Computed values

A Zn atom (with a share of the trapped electrons; neighbours O at 1.92, 2.01 and 2.16 Å; nearest metal Zn at 2.43 Å; 1.52 Å from the defect) at an O vacancy (charge 0; the missing O was bonded to 1 Ga and 3 Zn; nearest metals Zn at 1.5 Å, Ga at 2.2 Å, Zn at 2.4 Å, Zn at 2.6 Å and Ga at 3.1 Å) in amorphous In-Ga-Zn oxide (In:Ga:Zn = 1:3:6) was studied in HSE06 on r2SCAN geometries (remark: such values missed their lab check; a learned potential made the glass; it may ionize in a larger cell), where its ⁶⁷Zn quadrupolar coupling constant C_Q equals 31.5 MHz and its EFG asymmetry parameter η equals 0.51.
Within r2SCAN with semicore states, a Zn atom (bonded to 4 O at 1.87 to 2.27 Å) in amorphous gallium zinc oxide with an atomic Ga:Zn ratio of 1:5 (pristine, quenched model 7) (remark: such values missed their lab check; a learned potential made the glass) is found to have a ⁶⁷Zn quadrupolar coupling constant C_Q of 40.2 MHz.
A Zn atom (bonded to 4 O; 3.77 Å from the defect) at interstitial H (charge -1; as a hydroxyl; nearest metals Zn at 2.2 Å, Zn at 2.2 Å, Zn at 2.6 Å, In at 2.7 Å and In at 2.9 Å) in amorphous indium zinc oxide with an atomic In:Zn ratio of 1:2 was studied in LAK on r2SCAN geometries (remark: such values missed their lab check; a learned potential made the glass; it may ionize in a larger cell; metals trap two of the electrons, and in HSE06 such forms are almost never as stable as charge +1), where its ⁶⁷Zn quadrupolar coupling constant C_Q equals 12.3 MHz.
Within LAK on r2SCAN geometries, a Zn atom (bonded to 4 O at 1.98 to 2.02 Å) (the higher in coupling of 2 such) in amorphous indium zinc oxide with an atomic In:Zn ratio of 1:5 (pristine, quenched model 5) (remark: such values missed their lab check; a learned potential made the glass) is found to have a ⁶⁷Zn quadrupolar coupling constant C_Q of 18.7 MHz.
A Zn atom (bonded to 4 O at 1.97 to 2.01 Å) in a-InGaZnO (In:Ga:Zn = 2:1:3) (pristine, quenched model 6) was studied in r2SCAN with semicore states (remark: such values missed their lab check; a learned potential made the glass), where its ⁶⁷Zn quadrupolar coupling constant C_Q equals 45.0 MHz.
Within r2SCAN with semicore states, a Zn atom (bonded to 4 O at 1.89 to 2.01 Å) in amorphous gallium zinc oxide with an atomic Ga:Zn ratio of 1:1 (pristine, quenched model 4) (remark: such values missed their lab check; a learned potential made the glass) is found to have a ⁶⁷Zn quadrupolar coupling constant C_Q of -19.0 MHz.
Within HSE06 on r2SCAN geometries, a Zn atom (with a share of the trapped electrons; neighbours O at 1.96 and 1.96 Å; nearest metal Zn at 2.37 Å; 4.57 Å from the defect) at interstitial H (charge -1; as a hydroxyl; nearest metals Zn at 2.4 Å, Zn at 2.4 Å, Ga at 2.5 Å, Zn at 2.9 Å and Zn at 3.1 Å) in amorphous gallium zinc oxide with an atomic Ga:Zn ratio of 1:2 (remark: such values missed their lab check; a learned potential made the glass; metals trap two of the electrons, and in HSE06 such forms are almost never as stable as charge +1; includes a lasting rearrangement of the glass) is found to have a ⁶⁷Zn quadrupolar coupling constant C_Q of 44.8 MHz and an EFG asymmetry parameter η of 0.47.
A Zn atom (bonded to 4 O at 1.82 to 2.08 Å) in amorphous In-Ga-Zn oxide (In:Ga:Zn = 1:1:2) (defect-free, quenched sample 8) was studied in LAK on r2SCAN geometries (remark: such values missed their lab check; a learned potential made the glass), where its ⁶⁷Zn quadrupolar coupling constant C_Q equals -24.9 MHz.
Within r2SCAN, a Zn atom (neighbours O at 1.94, 2.00 and 2.13 Å; H at 1.54 Å; nearest metal Zn at 2.83 Å; 1.54 Å from the defect) at an O vacancy with one H 3.9 Å away (charge -1; as H on metal; the missing O was bonded to 2 Ga and 1 Zn; the metals nearest to the vacant site are Ga at 1.3 Å, Ga at 2.1 Å, In at 2.1 Å, Ga at 3.3 Å and Ga at 3.4 Å) in a-InGaZnO (In:Ga:Zn = 1:2:1) (remark: such values missed their lab check; a learned potential made the glass; metals trap two of the electrons, and in HSE06 such forms are almost never as stable as charge +1; the sign means little, as η is near 1) is found to have a ⁶⁷Zn quadrupolar coupling constant C_Q of -27.3 MHz and an EFG asymmetry parameter η of 0.99.
Within HSE06 on r2SCAN geometries, a Zn atom (bonded to 4 O and 1 H; to 5 O without the defect; 1.89 Å from the defect) at an O vacancy holding one H (charge +1; as H on metal; the missing O was bonded to 1 Ga and 3 Zn; nearest metals Ga at 1.8 Å, Zn at 2.1 Å, Zn at 2.4 Å, Zn at 2.5 Å and In at 3.2 Å) in a-InGaZnO (In:Ga:Zn = 3:2:1) (remark: such values missed their lab check; a learned potential made the glass) is found to have a ⁶⁷Zn quadrupolar coupling constant C_Q of 25.5 MHz.
A Zn atom (neighbours O at 1.95, 1.99, 2.01 and 2.02 Å; nearest metal Zn at 2.94 Å; 2.43 Å from the defect) at interstitial H (charge +1; as a hydroxyl; nearest metals Ga at 2.4 Å, Zn at 2.4 Å, Ga at 2.6 Å, Ga at 3.1 Å and Ga at 3.3 Å) in amorphous gallium zinc oxide with an atomic Ga:Zn ratio of 2:1 was studied in r2SCAN (remark: such values missed their lab check; a learned potential made the glass), where its ⁶⁷Zn quadrupolar coupling constant C_Q equals 34.8 MHz and its EFG asymmetry parameter η equals 0.27.
Within HSE06 on r2SCAN geometries, a Zn atom (bonded to 5 O; to 6 O without the defect; 2.47 Å from the defect) at an O vacancy (charge +2; the missing O was bonded to 2 In and 2 Zn; nearest metals In at 2.2 Å, Zn at 2.5 Å, Zn at 2.5 Å, Zn at 2.9 Å and Zn at 3.2 Å) in a-InGaZnO (In:Ga:Zn = 5:1:6) (remark: such values missed their lab check; a learned potential made the glass; includes a lasting rearrangement of the glass) is found to have a ⁶⁷Zn quadrupolar coupling constant C_Q of 15.6 MHz.
Within r2SCAN, a Zn atom (bonded to 4 O; 3.45 Å from the defect) at interstitial H (charge +1; as a hydroxyl; nearest metals In at 2.6 Å, In at 2.7 Å, In at 2.7 Å, In at 2.8 Å and In at 2.9 Å) in amorphous In-Zn oxide (In:Zn = 1:1) (remark: such values missed their lab check; a learned potential made the glass) is found to have a ⁶⁷Zn quadrupolar coupling constant C_Q of 17.7 MHz and an EFG asymmetry parameter η of 0.82.
Within LAK on r2SCAN geometries, a Zn atom (neighbours O at 1.90, 1.90 and 1.94 Å; H at 1.84 Å; nearest metal Ga at 2.92 Å; 1.84 Å from the defect) at an O vacancy holding two H (charge +2; as one H on metal and a hydroxyl; the missing O was bonded to 1 In and 2 Zn; nearest metals Zn at 1.9 Å, Zn at 2.0 Å, In at 2.1 Å, In at 3.3 Å and Ga at 3.4 Å) in amorphous In-Ga-Zn oxide (In:Ga:Zn = 3:1:2) (remark: such values missed their lab check; a learned potential made the glass; the sign means little, as η is near 1) is found to have a ⁶⁷Zn quadrupolar coupling constant C_Q of 23.2 MHz and an EFG asymmetry parameter η of 0.95.
Within LAK on r2SCAN geometries, a Zn atom (bonded to 4 O; 2.25 Å from the defect) at an O vacancy with one H 3.4 Å away (charge -1; as H on metal; the missing O was bonded to 2 In, 1 Ga and 1 Zn; the metals nearest to the vacant site are In at 1.9 Å, In at 1.9 Å, In at 2.5 Å, Zn at 2.5 Å and Ga at 3.3 Å) in a-InGaZnO (In:Ga:Zn = 3:1:1) (remark: such values missed their lab check; a learned potential made the glass; metals trap two of the electrons, and in HSE06 such forms are almost never as stable as charge +1) is found to have a ⁶⁷Zn quadrupolar coupling constant C_Q of -18.3 MHz.
A Zn atom (neighbours O at 1.90 and 1.92 Å; H at 1.60 Å; nearest metal Zn at 2.98 Å; 1.6 Å from the defect) at an O vacancy with one H 3.0 Å away (charge -1; as H on metal; the missing O was bonded to 1 In and 2 Zn; the metals nearest to the vacant site are In at 1.5 Å, Zn at 1.7 Å, Zn at 2.6 Å, Ga at 3.1 Å and Zn at 3.1 Å) in a-InGaZnO (In:Ga:Zn = 1:1:4) was studied in HSE06 on r2SCAN geometries (remark: such values missed their lab check; a learned potential made the glass; metals trap two of the electrons, and in HSE06 such forms are almost never as stable as charge +1), where its ⁶⁷Zn quadrupolar coupling constant C_Q equals 51.1 MHz and its EFG asymmetry parameter η equals 0.22.
Within HSE06 on r2SCAN geometries, a Zn atom (bonded to 4 O; 3.66 Å from the defect) at an O vacancy holding two H (charge +2; as one H on metal and a hydroxyl; the missing O was bonded to 1 In and 2 Zn; nearest metals Zn at 1.7 Å, In at 2.1 Å, Zn at 2.5 Å, In at 3.4 Å and In at 3.5 Å) in amorphous indium zinc oxide with an atomic In:Zn ratio of 2:1 (remark: such values missed their lab check; a learned potential made the glass) is found to have a ⁶⁷Zn quadrupolar coupling constant C_Q of -14.1 MHz.
Within r2SCAN, a Zn atom (bonded to 4 O; 3.62 Å from the defect) at an O vacancy with one H 3.4 Å away (charge -1; as H on metal; the missing O was bonded to 3 In and 1 Zn; the metals nearest to the vacant site are In at 1.7 Å, Zn at 2.0 Å, Zn at 2.2 Å, Zn at 2.7 Å and Zn at 3.0 Å) in amorphous indium zinc oxide with an atomic In:Zn ratio of 1:3 (remark: such values missed their lab check; a learned potential made the glass; it may ionize in a larger cell; metals trap two of the electrons, and in HSE06 such forms are almost never as stable as charge +1) is found to have a ⁶⁷Zn quadrupolar coupling constant C_Q of 13.2 MHz and an EFG asymmetry parameter η of 0.79.
A Zn atom (bonded to 3 O and 1 H; to 4 O without the defect; 1.74 Å from the defect) at an O vacancy with one H 3.2 Å away (charge -1; as H on metal; the missing O was bonded to 1 In, 1 Ga and 2 Zn; the metals nearest to the vacant site are Ga at 1.5 Å, In at 1.9 Å, Zn at 2.2 Å, In at 3.0 Å and In at 3.6 Å) in amorphous In-Ga-Zn oxide (In:Ga:Zn = 2:1:2) was studied in HSE06 on r2SCAN geometries (remark: such values missed their lab check; a learned potential made the glass; metals trap two of the electrons, and in HSE06 such forms are almost never as stable as charge +1), where its ⁶⁷Zn quadrupolar coupling constant C_Q equals 35.1 MHz.
A Zn atom (bonded to 4 O; 3.16 Å from the defect) at an O vacancy with one H 4.1 Å away (charge +1; as H on metal; the missing O was bonded to 2 Ga and 1 Zn; the metals nearest to the vacant site are Zn at 2.0 Å, Ga at 2.5 Å, Ga at 3.3 Å, In at 3.6 Å and In at 3.7 Å) in amorphous InGaZnO4 of low density (4.75 g/cm³) was studied in HSE06 on r2SCAN geometries (remark: such values missed their lab check; a learned potential made the glass; includes a lasting rearrangement of the glass; the sign means little, as η is near 1), where its ⁶⁷Zn quadrupolar coupling constant C_Q equals -16.0 MHz.
Within LAK on r2SCAN geometries, a Zn atom (bonded to 4 O at 1.91 to 2.01 Å) in a-InGaZnO (In:Ga:Zn = 1:4:1) (pristine, quenched model 3) (remark: such values missed their lab check; a learned potential made the glass) is found to have a ⁶⁷Zn quadrupolar coupling constant C_Q of -16.3 MHz.
Within r2SCAN with semicore states, a Zn atom (bonded to 5 O at 1.98 to 2.10 Å) in amorphous In-Zn oxide (In:Zn = 5:1) (defect-free, quenched sample 5) (remark: such values missed their lab check; a learned potential made the glass) is found to have a ⁶⁷Zn quadrupolar coupling constant C_Q of 14.8 MHz.
Within LAK on r2SCAN geometries, a Zn atom (bonded to 3 O; to 4 O without the defect; 3.77 Å from the defect) at an O vacancy with one H 2.7 Å away (charge -1; as H on metal; the missing O was bonded to 1 In, 1 Ga and 1 Zn; the metals nearest to the vacant site are Zn at 1.8 Å, In at 1.8 Å, In at 2.8 Å, In at 2.9 Å and Ga at 3.1 Å) in a-InGaZnO (In:Ga:Zn = 4:2:3) (remark: such values missed their lab check; a learned potential made the glass; metals trap two of the electrons, and in HSE06 such forms are almost never as stable as charge +1) is found to have a ⁶⁷Zn quadrupolar coupling constant C_Q of 48.2 MHz.